Relaxed structures from a DFT study of Cd on Al's site at the threading mixed (a+c) dislocation in AlN (P63mc)

They can include metastable forms and reference structures, such as a clean host or a free molecule. Learned potentials proposed many of the starting structures, and made any amorphous part.

The defect in the dipole's cell (Al335CdN336, charge -1), relaxed in r2SCAN:
672
Lattice="18.421 -18.8895 1.8583 18.7425 18.8895 -2.6399 0 0 9.9566" pbc="T T T"
N 16.724 11.741 -1.466
N 22.899 11.657 -1.543
Al 27.49 7.234 -1.405
N 19.84 11.698 -1.421
Al 25.94 9.854 -1.266
N 21.569 14.377 -1.272
N 15.356 14.5 -1.302
Al 13.507 9.945 -1.156
N 18.492 14.421 -1.225
Al 24.435 7.21 -1.08
Al 26.068 4.58 -1.046
Al 15.114 7.205 -0.999
Al 22.877 9.873 -0.998
Al 24.464 12.52 -1.015
N 20.395 17.1 -0.964
Al 18.26 7.216 -0.884
Al 21.367 7.204 -0.91
Al 16.659 9.923 -0.939
Al 19.788 9.897 -0.889
Al 15.155 12.657 -0.918
N 17.313 17.159 -0.948
Al 27.886 2.029 -0.775
Al 16.835 4.517 -0.798
Al 19.957 4.52 -0.771
Al 23.035 4.522 -0.844
Al 18.306 12.602 -0.784
Al 21.409 12.571 -0.816
Al 31.395 1.267 -0.679
Al 24.841 1.851 -0.681
Al 34.5 1.005 -0.631
Al 18.679 1.82 -0.58
Al 21.765 1.82 -0.607
Al 16.966 15.334 -0.575
Al 20.079 15.285 -0.563
Al 29.587 -0.498 -0.547
Al 26.667 -0.808 -0.409
N 31.874 4.682 -0.292
Al 18.903 18.01 -0.262
Al 9.441 0.452 -0.072
Al 33.415 3.712 -0.088
N 7.095 4.41 -0.014
Al 28.705 -3.476 0.146
Al 6.553 0.776 0.057
Al 3.496 0.866 0.067
Al 13.18 -3.683 0.238
N 30.525 -4.226 0.265
N 28.989 4.636 0.337
N 8.834 7.088 0.301
Al 5.43 3.535 0.39
N 10.403 9.893 0.443
N 10.378 4.265 0.483
N 27.443 7.248 0.475
Al 30.409 -6.12 0.558
N 8.723 -4.67 0.637
Al 8.621 3.433 0.603
N 25.901 9.88 0.618
Al 11.77 -6.375 0.714
Al 30.56 3.854 0.743
Al 7.195 6.204 0.7
N 11.968 7.11 0.652
N 7.176 -7.278 0.795
N 26.054 4.561 0.835
N 24.415 7.212 0.807
N 13.529 9.93 0.76
N 32.649 -1.567 0.935
Al 29.022 6.394 0.894
N 15.131 7.188 0.913
N 22.854 9.889 0.894
N 24.416 12.559 0.872
Al 10.259 -9.023 0.981
Al 10.276 -3.878 1.005
N 13.679 4.409 0.964
N 23.042 4.511 1.048
Al 10.365 6.125 1.043
N 18.271 7.21 1.02
N 21.366 7.202 0.985
Al 27.475 9.003 1.045
N 16.669 9.927 0.969
N 19.783 9.906 1.011
N 15.164 12.672 0.989
Al 32.199 -3.43 1.077
N 27.928 1.954 1.109
N 16.855 4.494 1.109
N 19.973 4.507 1.13
N 18.293 12.621 1.119
N 21.378 12.597 1.08
Al 8.748 -6.418 1.207
N 5.827 -4.578 1.171
N 31.405 1.409 1.218
N 24.859 1.829 1.217
Al 11.939 8.974 1.192
N 29.551 -0.541 1.332
N 34.498 1.044 1.273
N 12.499 1.61 1.329
N 15.604 1.762 1.314
N 18.698 1.802 1.322
N 21.783 1.805 1.293
Al 25.984 6.346 1.31
N 20.028 15.322 1.335
N 16.924 15.362 1.326
Al 27.625 3.744 1.392
Al 13.558 6.26 1.417
Al 24.41 8.985 1.374
Al 13.521 11.775 1.359
N 7.796 -1.972 1.501
N 20.516 -0.906 1.527
N 23.593 -0.897 1.505
N 26.649 -0.828 1.483
Al 12.159 3.441 1.54
Al 22.928 6.307 1.544
Al 15.078 9.023 1.461
Al 22.912 11.652 1.546
N 4.729 -1.838 1.61
N 11.318 -1.335 1.634
N 14.349 -0.996 1.636
N 17.434 -0.918 1.567
Al 34.262 -0.798 1.623
Al 24.613 3.635 1.637
Al 16.715 6.316 1.598
Al 19.838 6.314 1.635
Al 18.221 9.017 1.586
Al 21.333 8.991 1.557
Al 16.691 11.733 1.608
N 18.856 18.052 1.636
N 22.324 -14.39 1.713
N 19.21 -14.336 1.73
Al 7.387 -3.753 1.733
N 22.327 -3.617 1.723
Al 31.313 -0.518 1.749
Al 15.321 3.584 1.717
Al 21.547 3.613 1.75
Al 19.83 11.689 1.658
Al 15.248 14.473 1.7
N 19.236 -3.613 1.751
N 25.441 -3.592 1.767
N 9.414 0.482 1.791
Al 18.45 3.615 1.775
N 33.39 3.79 1.783
Al 18.448 14.395 1.836
Al 21.547 14.356 1.809
N 16.156 -14.264 1.89
N 20.932 -11.687 1.874
N 24.078 -11.74 1.93
N 22.546 -9.022 1.931
N 20.934 -6.318 1.872
N 24.056 -6.325 1.904
N 16.171 -3.634 1.865
N 6.56 0.814 1.947
Al 23.367 0.918 1.929
Al 26.461 0.997 1.863
Al 29.555 1.35 1.897
Al 18.842 -17.976 1.953
N 17.837 -11.643 1.976
N 19.429 -8.992 1.959
N 25.689 -9.036 2.049
N 17.841 -6.308 1.962
Al 4.399 -3.646 1.987
N 28.582 -3.464 2.015
Al 14.126 0.835 2.01
N 3.512 0.895 1.966
Al 17.195 0.899 1.99
Al 20.279 0.907 1.97
Al 33.03 2.008 2.031
N 16.344 -8.979 2.134
N 27.206 -6.276 2.069
N 13.153 -3.759 2.104
Al 17.276 17.121 2.12
Al 20.362 17.073 2.109
Al 20.732 -15.297 2.217
N 14.779 -6.341 2.188
Al 19.014 -1.802 2.206
Al 22.095 -1.8 2.174
Al 25.183 -1.765 2.174
Al 28.262 -1.624 2.178
Al 11.174 0.522 2.178
Al 17.666 -15.253 2.301
N 14.77 -11.605 2.253
Al 15.945 -1.824 2.283
Al 9.485 -1.483 2.334
Al 6.344 -1.021 2.283
Al 3.243 -0.926 2.342
N 5.45 3.568 2.297
Al 22.474 -12.618 2.425
Al 20.807 -4.507 2.371
Al 23.916 -4.499 2.383
Al 12.899 -1.97 2.397
Al 19.375 -12.58 2.454
Al 20.983 -9.903 2.512
N 13.269 -8.974 2.454
Al 19.405 -7.199 2.524
Al 22.504 -7.213 2.489
N 30.407 -6.207 2.461
Al 17.738 -4.506 2.453
Al 27.058 -4.427 2.515
N 8.632 3.433 2.492
N 30.423 3.727 2.515
Al 16.32 -12.534 2.647
Al 17.902 -9.878 2.622
Al 24.104 -9.932 2.552
Al 25.644 -7.2 2.588
N 11.718 -6.345 2.592
N 7.218 6.216 2.609
N 11.728 -11.598 2.674
Al 27.245 -9.953 2.743
Al 16.346 -7.203 2.695
Al 14.719 -4.552 2.656
Al 8.191 1.592 2.651
Al 5.109 1.74 2.659
Al 2.026 1.8 2.665
Al 28.794 -7.141 2.846
N 10.149 -3.665 2.775
Al 31.964 4.616 2.82
N 28.96 6.365 2.774
Al 14.842 -9.855 2.885
N 10.208 -8.997 2.862
N 27.427 8.981 2.928
Al 13.298 -12.484 3.047
Al 13.299 -7.21 3.015
Al 30.382 -4.335 2.983
N 32.164 -3.432 2.993
Al 7.097 4.372 3.049
N 10.419 6.12 2.965
N 8.692 -6.364 3.086
Al 11.707 -4.557 3.108
N 11.974 8.957 3.11
N 25.93 6.316 3.196
Al 11.791 -9.857 3.272
N 27.525 3.679 3.256
N 13.587 6.241 3.328
N 24.374 8.969 3.263
N 13.564 11.789 3.26
N 12.144 3.447 3.433
N 22.889 6.285 3.439
Al 8.803 7.082 3.362
N 15.101 9.018 3.37
N 22.898 11.657 3.435
Al 10.266 -7.251 3.455
N 34.219 -0.768 3.511
N 24.548 3.599 3.528
Al 29.096 4.618 3.455
N 16.713 6.3 3.503
N 19.816 6.297 3.535
N 18.223 9.015 3.489
N 21.316 8.985 3.453
Al 10.366 9.897 3.516
N 16.712 11.754 3.518
N 7.288 -3.668 3.599
N 31.288 -0.525 3.62
N 15.301 3.561 3.624
N 21.5 3.583 3.649
Al 10.424 4.299 3.569
Al 27.49 7.234 3.573
N 19.838 11.699 3.558
N 15.35 14.533 3.641
N 18.417 3.589 3.678
Al 11.951 7.13 3.713
Al 25.94 9.854 3.712
N 18.498 14.421 3.741
N 21.571 14.377 3.704
Al 8.84 -4.628 3.756
N 23.314 0.884 3.831
N 26.409 0.964 3.764
N 29.518 1.319 3.784
Al 13.501 9.955 3.828
N 18.854 -17.946 3.855
Al 7.223 -7.261 3.893
N 4.332 -3.601 3.878
N 14.099 0.799 3.906
N 17.158 0.865 3.889
N 20.232 0.874 3.871
N 33.018 2.051 3.909
Al 26.067 4.581 3.932
Al 24.435 7.21 3.899
Al 32.606 -1.686 3.964
Al 13.656 4.456 4.025
Al 15.113 7.209 3.978
Al 16.653 9.929 4.039
Al 22.876 9.873 3.98
Al 24.465 12.52 3.962
N 20.395 17.101 4.011
N 17.313 17.168 4.03
N 20.747 -15.271 4.12
N 18.968 -1.835 4.104
N 22.048 -1.832 4.075
N 25.137 -1.798 4.076
N 28.217 -1.655 4.062
N 11.154 0.552 4.053
Al 23.033 4.523 4.134
Al 18.258 7.219 4.094
Al 21.367 7.204 4.068
Al 19.787 9.897 4.089
Al 15.132 12.674 4.055
N 17.669 -15.223 4.195
N 15.902 -1.863 4.179
N 9.428 -1.382 4.236
N 6.286 -0.967 4.185
N 3.189 -0.88 4.242
Al 27.881 2.029 4.198
Al 16.834 4.518 4.18
Al 19.956 4.521 4.208
Al 18.305 12.604 4.194
Al 21.41 12.57 4.161
N 22.483 -12.599 4.328
Al 5.838 -4.6 4.269
N 17.691 -4.535 4.346
N 20.767 -4.531 4.271
N 23.876 -4.524 4.288
N 12.878 -2.025 4.276
Al 34.476 0.979 4.331
Al 31.387 1.25 4.29
Al 24.834 1.856 4.296
N 19.372 -12.561 4.35
N 20.974 -9.897 4.411
N 19.375 -7.21 4.42
N 22.485 -7.224 4.392
N 27.004 -4.471 4.405
Al 29.56 -0.499 4.445
Al 12.501 1.679 4.399
Al 15.588 1.795 4.388
Al 18.677 1.821 4.398
Al 21.761 1.821 4.371
Al 17.012 15.342 4.41
Al 20.087 15.286 4.413
N 16.304 -12.51 4.533
N 17.878 -9.872 4.514
N 24.107 -9.933 4.459
N 25.634 -7.222 4.499
N 14.656 -4.588 4.54
N 8.14 1.653 4.541
Al 17.366 -17.036 4.58
N 16.301 -7.216 4.584
Al 7.742 -2.046 4.6
Al 17.419 -0.893 4.645
Al 20.496 -0.888 4.605
Al 23.572 -0.878 4.585
Al 26.63 -0.791 4.57
N 1.982 1.842 4.564
N 5.068 1.786 4.558
N 27.261 -9.976 4.659
Al 4.696 -1.87 4.687
Al 11.288 -1.214 4.728
Al 14.336 -0.952 4.712
N 31.877 4.678 4.686
Al 18.911 18.015 4.717
Al 19.245 -14.372 4.813
Al 22.343 -14.419 4.787
N 14.804 -9.859 4.771
N 28.785 -7.189 4.752
N 30.152 -4.398 4.821
Al 19.223 -3.596 4.831
Al 22.305 -3.6 4.799
N 13.256 -12.493 4.924
N 13.241 -7.237 4.899
Al 20.928 -6.305 4.95
Al 25.408 -3.57 4.851
Al 9.44 0.452 4.907
Al 33.414 3.701 4.888
Al 16.213 -14.309 4.982
Al 24.073 -11.751 4.999
Al 20.947 -11.7 4.952
Al 19.441 -8.99 5.041
Al 22.542 -9.019 5.006
Al 17.848 -6.295 5.046
Al 24.039 -6.308 4.976
N 11.622 -4.636 4.976
Al 16.171 -3.607 4.951
Al 28.537 -3.469 4.969
Al 6.55 0.776 5.035
Al 3.492 0.866 5.045
N 7.093 4.408 4.964
Al 17.872 -11.659 5.063
Al 25.671 -9.032 5.116
Al 27.174 -6.251 5.137
N 11.744 -9.877 5.153
Al 16.372 -8.977 5.224
Al 13.179 -3.683 5.216
Al 14.828 -11.627 5.347
N 10.208 -7.281 5.335
Al 14.801 -6.322 5.283
N 28.995 4.635 5.315
N 8.831 7.085 5.28
Al 5.429 3.535 5.369
N 10.39 9.879 5.433
Al 13.314 -8.987 5.548
Al 30.316 -6.157 5.482
N 10.378 4.263 5.462
N 27.445 7.247 5.453
N 8.723 -4.67 5.616
Al 8.62 3.433 5.581
N 11.969 7.107 5.631
N 25.902 9.879 5.596
Al 11.77 -6.376 5.692
Al 30.565 3.842 5.719
Al 7.193 6.203 5.679
N 13.541 9.921 5.743
Al 11.789 -11.626 5.773
N 7.176 -7.278 5.773
N 26.053 4.563 5.812
N 24.416 7.212 5.785
N 24.418 12.559 5.85
N 32.66 -1.508 5.882
N 13.679 4.408 5.942
Al 29.025 6.392 5.871
N 15.133 7.185 5.891
N 16.671 9.927 5.946
N 22.854 9.888 5.872
Al 10.259 -9.023 5.96
Al 10.277 -3.878 5.984
N 23.041 4.512 6.026
Al 10.365 6.124 6.021
N 18.271 7.21 5.998
N 21.366 7.202 5.963
Al 27.476 9.003 6.023
N 19.784 9.905 5.989
N 15.168 12.697 5.967
N 5.828 -4.578 6.149
N 27.925 1.962 6.083
N 16.855 4.493 6.087
N 19.972 4.507 6.108
N 18.3 12.623 6.097
N 21.382 12.596 6.058
Al 8.748 -6.418 6.186
N 34.499 1.063 6.239
N 31.405 1.431 6.187
N 24.853 1.837 6.195
Al 11.942 8.974 6.166
Al 32.504 -3.28 6.299
N 29.55 -0.512 6.32
N 12.499 1.61 6.308
N 15.604 1.762 6.292
N 18.697 1.802 6.3
N 21.781 1.805 6.272
Al 25.985 6.347 6.288
Al 13.51 11.782 6.323
N 20.051 15.323 6.312
N 16.996 15.369 6.31
Al 27.625 3.749 6.366
Al 13.558 6.259 6.395
Al 15.082 9.02 6.439
Al 24.411 8.985 6.352
N 17.324 -16.995 6.476
N 7.796 -1.972 6.479
N 17.433 -0.918 6.546
N 20.513 -0.906 6.506
N 23.585 -0.894 6.484
N 26.622 -0.797 6.46
Al 12.159 3.441 6.518
Al 22.928 6.308 6.523
Al 21.334 8.99 6.535
Al 22.915 11.651 6.524
N 4.729 -1.837 6.588
N 11.318 -1.335 6.612
N 14.349 -0.996 6.614
Al 34.287 -0.761 6.607
Al 24.612 3.639 6.616
Al 16.716 6.315 6.576
Al 19.839 6.314 6.613
Al 18.222 9.016 6.564
Al 16.693 11.732 6.58
Al 19.834 11.686 6.637
N 18.88 18.059 6.613
N 22.322 -14.391 6.692
N 19.206 -14.34 6.709
Al 7.388 -3.753 6.711
N 19.232 -3.614 6.73
N 22.317 -3.617 6.703
Al 31.313 -0.487 6.73
Al 15.321 3.584 6.695
Al 21.547 3.613 6.728
N 16.17 -3.634 6.844
N 25.411 -3.587 6.757
N 28.418 -3.374 6.807
N 9.413 0.483 6.77
Al 26.455 1.015 6.846
Al 18.45 3.615 6.753
N 33.39 3.796 6.761
Al 18.488 14.392 6.829
Al 21.561 14.354 6.789
Al 15.363 14.469 6.762
Al 18.832 -17.98 6.93
N 16.153 -14.269 6.867
N 20.931 -11.688 6.852
N 24.077 -11.741 6.908
N 19.428 -8.993 6.938
N 22.544 -9.023 6.91
N 17.84 -6.308 6.94
N 20.932 -6.318 6.851
N 24.052 -6.324 6.883
N 6.56 0.815 6.925
N 3.512 0.896 6.944
Al 20.278 0.907 6.949
Al 23.365 0.921 6.908
Al 29.556 1.375 6.88
N 17.836 -11.645 6.954
N 25.688 -9.035 7.028
Al 4.401 -3.647 6.965
Al 14.126 0.835 6.989
Al 17.195 0.899 6.968
Al 33.032 2.017 7.014
N 16.343 -8.979 7.113
N 27.202 -6.261 7.052
N 13.153 -3.76 7.083
Al 28.239 -1.593 7.123
Al 17.309 17.131 7.106
Al 20.377 17.073 7.09
Al 20.73 -15.299 7.195
N 14.771 -11.607 7.232
N 14.779 -6.342 7.167
Al 19.012 -1.802 7.185
Al 22.092 -1.8 7.154
Al 25.178 -1.759 7.154
Al 11.173 0.522 7.156
Al 17.661 -15.26 7.276
Al 15.944 -1.824 7.262
Al 9.485 -1.484 7.312
Al 6.344 -1.02 7.261
Al 3.245 -0.926 7.32
N 5.451 3.57 7.276
Al 19.373 -12.582 7.432
Al 22.473 -12.619 7.404
N 13.27 -8.974 7.432
N 30.405 -6.328 7.366
Al 17.736 -4.506 7.432
Al 20.803 -4.508 7.351
Al 23.906 -4.5 7.366
Al 12.898 -1.97 7.376
Al 20.982 -9.904 7.49
Al 24.104 -9.931 7.53
Al 19.404 -7.201 7.502
Al 22.503 -7.214 7.467
Al 27.061 -4.401 7.485
N 8.632 3.434 7.47
N 30.422 3.724 7.494
Al 16.319 -12.538 7.625
Al 17.901 -9.88 7.6
Al 25.647 -7.195 7.562
N 11.719 -6.345 7.571
Al 14.719 -4.552 7.635
Al 8.191 1.593 7.629
Al 5.11 1.741 7.637
Al 2.027 1.802 7.643
N 7.221 6.221 7.589
N 11.73 -11.599 7.652
Al 27.24 -9.958 7.726
Al 16.345 -7.203 7.674
N 10.209 -8.998 7.84
Al 28.803 -7.144 7.819
N 10.15 -3.665 7.753
Al 31.962 4.617 7.798
N 28.96 6.365 7.752
Al 14.842 -9.857 7.863
Cd 30.303 -4.127 7.867
N 10.419 6.122 7.944
N 27.427 8.981 7.907
Al 13.299 -12.488 8.025
Al 13.299 -7.211 7.993
Al 7.098 4.375 8.027
N 8.693 -6.365 8.064
Al 11.707 -4.557 8.086
N 32.459 -3.257 8.103
N 11.979 8.958 8.085
Al 11.792 -9.858 8.25
N 27.525 3.677 8.233
N 25.93 6.316 8.175
N 24.374 8.969 8.241
N 13.577 11.78 8.25
N 13.587 6.241 8.306
Al 8.808 7.089 8.341
N 15.106 9.013 8.35
Al 10.267 -7.252 8.434
N 12.144 3.447 8.412
Al 29.095 4.618 8.432
N 22.89 6.284 8.417
N 21.317 8.984 8.431
N 34.28 -0.714 8.497
N 24.55 3.597 8.508
Al 10.424 4.3 8.547
N 16.715 6.298 8.482
N 19.818 6.295 8.514
N 18.227 9.011 8.467
Al 10.387 9.919 8.488
N 7.291 -3.668 8.576
N 31.326 -0.498 8.597
N 15.301 3.561 8.602
N 21.501 3.582 8.627
Al 8.842 -4.629 8.733
N 26.421 0.959 8.75
N 18.418 3.588 8.657
Al 11.951 7.132 8.69
N 18.854 -17.942 8.832
N 23.32 0.882 8.81
N 29.527 1.326 8.769
Al 7.224 -7.262 8.871
N 4.34 -3.601 8.856
N 14.1 0.799 8.884
N 17.16 0.865 8.868
N 20.236 0.874 8.85
N 33.029 2.064 8.895
N 28.266 -1.683 9.038
Al 32.693 -1.59 9.001
N 11.155 0.551 9.031
Al 13.656 4.456 9.003
N 20.748 -15.27 9.098
N 18.973 -1.835 9.083
N 22.06 -1.832 9.055
N 25.161 -1.798 9.058
N 17.67 -15.219 9.171
Al 5.843 -4.601 9.247
N 15.904 -1.863 9.158
N 9.43 -1.382 9.215
N 6.29 -0.967 9.163
N 3.198 -0.879 9.22
N 19.373 -12.559 9.328
N 22.484 -12.596 9.306
N 17.695 -4.534 9.325
N 20.779 -4.53 9.251
N 23.914 -4.521 9.273
N 12.88 -2.025 9.254
N 20.976 -9.895 9.39
N 24.113 -9.927 9.438
N 19.378 -7.208 9.398
N 22.494 -7.22 9.371
N 27.141 -4.439 9.419
Al 12.502 1.679 9.377
Al 15.589 1.794 9.367
N 16.304 -12.508 9.511
N 17.88 -9.87 9.492
N 25.656 -7.209 9.477
N 14.657 -4.588 9.518
N 8.142 1.654 9.52
N 1.989 1.845 9.542
N 5.071 1.787 9.537
Al 17.37 -17.028 9.558
N 27.27 -9.961 9.643
N 16.302 -7.215 9.562
Al 7.744 -2.046 9.579
Al 17.421 -0.894 9.624
Al 20.503 -0.889 9.583
Al 23.587 -0.88 9.563
N 14.804 -9.858 9.749
N 28.846 -7.13 9.749
Al 4.702 -1.87 9.666
Al 11.29 -1.214 9.707
Al 14.338 -0.952 9.69
Al 19.246 -14.37 9.791
Al 22.344 -14.417 9.766
Al 19.23 -3.596 9.809
Al 22.324 -3.6 9.777
Al 25.464 -3.565 9.824
N 13.255 -12.492 9.902
Al 20.948 -11.698 9.93
N 13.242 -7.237 9.877
Al 20.933 -6.304 9.928
Al 16.173 -3.607 9.929
Al 16.214 -14.306 9.961
Al 17.873 -11.658 10.041
Al 24.075 -11.747 9.977
Al 19.443 -8.989 10.019
Al 22.545 -9.016 9.984
Al 17.85 -6.295 10.024
Al 24.051 -6.306 9.956
N 11.623 -4.636 9.954
N 11.744 -9.877 10.131
Al 25.677 -9.024 10.096
Al 27.205 -6.246 10.118
Al 16.373 -8.977 10.202
Al 14.827 -11.627 10.325
N 10.208 -7.281 10.313
Al 14.802 -6.322 10.261
Al 13.314 -8.986 10.527
Al 11.789 -11.626 10.751
N 17.339 -16.981 11.456
